Simulation summary

Formula, Space group, Functional, Remark, Result
CdZnGe2As4, "I-4, No. 82", Boltzmann equation in r²SCAN+rVV10, -, "max-to-min anisotropy ratio of the phonon thermal conductivity at 300 K from r²SCAN BTE calculations 1.02; lowest directional κL at 300 K (r2SCAN, phonon BTE) 9.93 W/mK; mean fractional phonon linewidth ⟨Γ/ω⟩ at T = 300 K from vdW-corrected r²SCAN 1.1 %; directionally averaged lattice thermal conductivity κL at 300 K from the r2SCAN phonon BTE 9.99 W/mK"
Y2CuTe, "Cmcm, No. 63", Boltzmann equation in r²SCAN, "without scattering by electrons; metallic, and in good metals electrons carry most of the heat; the lattice part leaves out scattering by electrons, so may be too high", "max-to-min anisotropy ratio of the phonon thermal conductivity at 300 K from r²SCAN BTE calculations 2.75; lowest directional κL at 300 K (r2SCAN, phonon BTE) 1.46 W/mK; lattice thermal conductivity (κxx + κyy + κzz)/3 at 300 K in r2SCAN 2.89 W/mK"
chalcopyrite BeSnAs2, I-42d, Boltzmann equation in r²SCAN, -, "max-to-min anisotropy ratio of the phonon thermal conductivity at 300 K from r²SCAN BTE calculations 1.11; lowest directional κL at 300 K (r2SCAN, phonon BTE) 24.05 W/mK; mean relative phonon linewidth at 300 K (r2SCAN) 0.3 %; directionally averaged lattice thermal conductivity κL at 300 K from the r2SCAN phonon BTE 25.81 W/mK"
AgZnMn4Se8, "F-43m, No. 216", Boltzmann equation in r²SCAN, "without scattering by electrons or spins; metallic, and in good metals electrons carry most of the heat; the lattice part leaves out scattering by electrons, so may be too high", "max-to-min anisotropy ratio of the phonon thermal conductivity at 300 K from r²SCAN BTE calculations 1.00; lowest directional κL at 300 K (r2SCAN, phonon BTE) 2.31 W/mK; directionally averaged lattice thermal conductivity κL at 300 K from the r2SCAN phonon BTE 2.31 W/mK"
MgZnSn2As4, "I-4, No. 82", Boltzmann equation in r²SCAN+rVV10, -, "max-to-min anisotropy ratio of the phonon thermal conductivity at 300 K from r²SCAN BTE calculations 1.02; lowest directional κL at 300 K (r2SCAN, phonon BTE) 12.22 W/mK; mean fractional phonon linewidth ⟨Γ/ω⟩ at T = 300 K from vdW-corrected r²SCAN 0.8 %; directionally averaged lattice thermal conductivity κL at 300 K from the r2SCAN phonon BTE 12.31 W/mK"
AgCuCdGeSe4, "I-4, No. 82", Boltzmann equation in r²SCAN, -, "max-to-min anisotropy ratio of the phonon thermal conductivity at 300 K from r²SCAN BTE calculations 1.15; lowest directional κL at 300 K (r2SCAN, phonon BTE) 1.17 W/mK; mean relative phonon linewidth at 300 K (r2SCAN) 4.6 %; directionally averaged lattice thermal conductivity κL at 300 K from the r2SCAN phonon BTE 1.29 W/mK"
MnSe, P63mc, Boltzmann equation in r²SCAN, without scattering by spins, "max-to-min anisotropy ratio of the phonon thermal conductivity at 300 K from r²SCAN BTE calculations 1.16; lowest directional κL at 300 K (r2SCAN, phonon BTE) 8.87 W/mK; directionally averaged lattice thermal conductivity κL at 300 K from the r2SCAN phonon BTE 9.34 W/mK"
In2SnSe, "I-42d, No. 122", Boltzmann equation in r²SCAN+rVV10, without scattering by electrons, "max-to-min anisotropy ratio of the phonon thermal conductivity at 300 K from r²SCAN BTE calculations 1.10; lowest directional κL at 300 K (r2SCAN, phonon BTE) 3.70 W/mK; average lattice thermal conductivity at 300 K (r2SCAN+rVV10) 3.95 W/mK"
SrFe2OS2, "Pmmn, No. 59", Boltzmann equation in r²SCAN, without scattering by spins, "max-to-min anisotropy ratio of the phonon thermal conductivity at 300 K from r²SCAN BTE calculations 1.45; lowest directional κL at 300 K (r2SCAN, phonon BTE) 3.79 W/mK; lattice thermal conductivity (κxx + κyy + κzz)/3 at 300 K in r2SCAN 4.38 W/mK"
Ag2CuTaTe4, "P-42m, No. 111", Boltzmann equation in r²SCAN+rVV10, -, "max-to-min anisotropy ratio of the phonon thermal conductivity at 300 K from r²SCAN BTE calculations 1.32; lowest directional κL at 300 K (r2SCAN, phonon BTE) 2.57 W/mK; mean fractional phonon linewidth ⟨Γ/ω⟩ at T = 300 K from vdW-corrected r²SCAN 2.0 %; directionally averaged lattice thermal conductivity κL at 300 K from the r2SCAN phonon BTE 2.84 W/mK"
Nb3SiN, "Cmcm, No. 63", Boltzmann equation in r²SCAN, "without scattering by electrons; metallic, and in good metals electrons carry most of the heat; the lattice part leaves out scattering by electrons, so may be too high", "max-to-min anisotropy ratio of the phonon thermal conductivity at 300 K from r²SCAN BTE calculations 1.88; lowest directional κL at 300 K (r2SCAN, phonon BTE) 12.65 W/mK; directionally averaged lattice thermal conductivity κL at 300 K from the r2SCAN phonon BTE 19.63 W/mK; mean phonon thermal conductivity κph at 300 K and 20 nm grain size calculated with the r2SCAN functional 5.72 W/mK"
Sr2CaO3, "Fddd, No. 70", Boltzmann equation in r²SCAN, -, "max-to-min anisotropy ratio of the phonon thermal conductivity at 300 K from r²SCAN BTE calculations 1.18; lowest directional κL at 300 K (r2SCAN, phonon BTE) 5.66 W/mK; average phonon linewidth-to-frequency ratio at 300 K from the Boltzmann transport equation with r2SCAN 2.78 %; lattice thermal conductivity (κxx + κyy + κzz)/3 at 300 K in r2SCAN 6.19 W/mK"